Formula	Symmetry	Case	Method	Remark	Result
monoclinic hafnium oxide	-	Mn_i	HSE06 hybrid DFT	-	transition level above valence band (+1/0) 4.79 eV; transition level below conduction band (+1/0) 0.93 eV; transition level above valence band (0/-1) 5.02 eV; transition level below conduction band (0/-1) 0.70 eV; transition level above valence band (-1/-2) 5.69 eV; transition level below conduction band (-1/-2) 0.02 eV
Bi14O16(SeO4)5	C2	interstitial Bi	r2SCAN with HSE06 band edges	-	transition level above valence band (+3/+1) 2.22 eV; transition level below conduction band (+3/+1) 1.64 eV
2H-molybdenum disulfide	P63/mmc, #194	Cl_S	r2SCAN meta-GGA	-	transition level above valence band (+1/0) 0.69 eV
alpha-tin monoxide	-	V_O–In_Sn center	HSE06 hybrid DFT	-	transition level above valence band (+1/-1) 0.53 eV; transition level below conduction band (+1/-1) 0.09 eV
Au3SnP7	P21/m, #11	Si_P, 4f position, fractional coordinates 0.17, 0.08, 0.83	HSE06 hybrid DFT	-	transition level above valence band (0/-1) 0.02 eV; transition level below conduction band (0/-1) 0.46 eV
Ca2ZrTiSi2O10	P-1, #2	V_O, 2i site at (0.27, 0.39, 0.11)	DD-RSH-CAM	further charges may be stable	transition level above valence band (+2/+1) 4.66 eV; transition level below conduction band (+2/+1) 2.27 eV; transition level above valence band (+1/0) 5.72 eV; transition level below conduction band (+1/0) 1.22 eV
Li3P7 (trilithium heptaphosphide)	P212121, #19	V_P, Wyck. 4a, frac. coords. 0.03 0.94 0.57	HSE06 hybrid DFT	further charges may be stable	transition level above valence band (-2/-3) 2.11 eV; transition level below conduction band (-2/-3) 0.43 eV
ZnTe (zinc telluride)	F-43m, #216	W_i	DD-RSH-CAM	-	transition level above valence band (+3/+2) 0.54 eV; transition level below conduction band (+3/+2) 2.26 eV; transition level above valence band (+2/+1) 1.13 eV; transition level below conduction band (+2/+1) 1.68 eV; transition level above valence band (+1/0) 1.73 eV; transition level below conduction band (+1/0) 1.07 eV
Ag2BeSiSe4	I-4, #82	V_Ag, Wyck. 2c, x/a = 0, y/b = 0.5, z/c = 0.25	HSE06 hybrid DFT	-	transition level above valence band (0/-1) 0.09 eV; transition level below conduction band (0/-1) 2.35 eV
Ba3(VO)2(PO4)4	P-1, #2	K_Ba, 2i site at (0.42, 0.79, 0.41)	DD-RSH-CAM	further charges may be stable	transition level above valence band (0/-1) 1.99 eV; transition level below conduction band (0/-1) 3.32 eV
beta-ruthenium tetraphosphide	-	V_P, 2i site at (0.27, 0.43, 0.45)	r2SCAN with HSE06 band edges	further charges may be stable	transition level above valence band (0/-1) 1.12 eV; transition level below conduction band (0/-1) 0.81 eV; transition level above valence band (-1/-2) 1.53 eV; transition level below conduction band (-1/-2) 0.40 eV; transition level above valence band (-2/-3) 1.77 eV; transition level below conduction band (-2/-3) 0.16 eV
Ge3TeSe2	P3m1, #156	V_Ge, 1b position, fractional coordinates 1/3, 2/3, 0.32	r2SCAN+rVV10 with HSE06 band edges	-	transition level above valence band (0/-1) 0.00 eV; transition level below conduction band (0/-1) 0.69 eV; transition level above valence band (-1/-2) 0.00 eV; transition level below conduction band (-1/-2) 0.69 eV
4H-silicon carbide	P63mc, #186	V_C–Si_C center	r2SCAN meta-GGA	Si_C–v_C(-2) can rearrange into a lower defect; Si_C–v_C can rearrange into a lower defect	transition level above valence band (-1/-2) 2.68 eV
BaHfSi3O9	P-6c2, #188	V_Ba	r2SCAN with HSE06 band edges	further charges may be stable	transition level above valence band (-1/-2) 1.80 eV; transition level below conduction band (-1/-2) 4.67 eV
CsNbB2O6	Pmn21, #31	V_O, Wyck. 2a, frac. coords. 0 0.94 0.39	HSE06 hybrid DFT	further charges may be stable	transition level above valence band (+2/+1) 3.73 eV; transition level below conduction band (+2/+1) 1.08 eV
AgCuAl2Te4	I-42m	Al vacancy	HSE06 hybrid DFT	further charges may be stable	transition level above valence band (-1/-2) 0.55 eV; transition level below conduction band (-1/-2) 0.95 eV; transition level above valence band (-2/-3) 0.96 eV; transition level below conduction band (-2/-3) 0.53 eV